Calculated properties

We ran transition-state theory on optB88-vdW//r²SCAN+rVV10 (no better than guessing on published processes) on the initial uptake of tricarbonyl(trimethylenemethane)ruthenium after the inhibitor acetic acid (100 Pa; a layer with a one-molecule gap in each cell wherever it stays) on native copper oxide, modeled as Cu2O(100) with 5.6 bridging OH groups per nm², versus amorphous SiO2 with 4.1 OH groups per nm² (precursor pressure of 10 Pa) (remark: r2SCAN+rVV10 missed its lab check on sticking probabilities; first steps on ideal surfaces, not a film's selectivity; one patch of a glass that a learned potential made; the limits are for a further step that takes 1 s or no time; the reference surface relaxed to a lower form; the slab has a lower form; this approach missed its lab check on selectivity; uptake on oxidised Cu is rough) and found that its lower limit of log10 of the uptake rate on oxidised Cu over that on SiO2 (150 °C) is -9.3 and its upper limit of log10 of the uptake rate on oxidised Cu over that on SiO2 (150 °C) is -8.0.